Computed values

compound; symmetry; case; theory; N(E) within ~0.4 eV of EF [states/eV per atom]
BiY4S3; Cmmm, No. 65; -; OFR2; 0.388
Y8Sb3Te4S; R-3m, No. 166; tungsten-for-antimony substitution, 1 in 6; DFT-PBEsol; 0.499